Simulation summary

Formula & Case & Method & Remark & Mean initial-state Al 2p binding-energy shift (relative to the mean line inside the amorphous Al2O3) [eV] & Lowest initial-state Al 2p binding-energy shift (relative to the mean line inside the amorphous Al2O3) [eV] & Highest initial-state Al 2p binding-energy shift (relative to the mean line inside the amorphous Al2O3) [eV] \\
\hline
Al2O3 on the In-terminated InAs(001) surface & model's 18 Al atoms bonded to five O in the amorphous Al2O3 in a stack & PBEsol on HSE06 geometries & atoms' shifts narrowly missed their lab check; one small model of the interface; the frozen core made Al's shifts 12% off in test molecules & -0.02 & -0.70 & 0.75 \\